Calculated properties

compound, theory, remark, result
LaCu2(10-11) on BaSnO3(100), r2SCAN+rVV10 with HSE06 band edges, this method failed a lab check: a barrier's change between two metals on one substrate, barrier height Φ_Bn -0.533 eV; barrier height Φ_Bp 3.12 eV
"Ge/AlAsP (31.25% P) heterojunction, pseudomorphic on GaAs(110)", HSE06+SOC, -, valence band offset ΔE_v (positive if lower in AlAs0.6875P0.3125) 1.36 eV; theoretical energy gap of Ge 0.711 eV; theoretical energy gap of AlAs0.6875P0.3125 1.98 eV
"LiBr(100)/InGaP2(001) [zincblende (100)] heterostructure, lattice match 2", r2SCAN+rVV10 with HSE06 band edges, -, valence band offset ΔE_v (positive if lower in InGaP2) -2.25 eV; conduction band offset ΔE_c (positive if lower in InGaP2) 2.10 eV
film of Ti6O(10-10) on ScNbO4(010), r2SCAN+rVV10, this method failed a lab check: work of separation, separation work 2.83 J/m2